Computed values

L12 PdCu3 (space group Pm-3m), +2% biaxial strain in the (001) plane, other dimensions held; LDA; computed bandgap energy 0.00 eV; vs experiment: unstrained PdCu3 (Fm-3m): band gap 0 eV (a metal, no gap)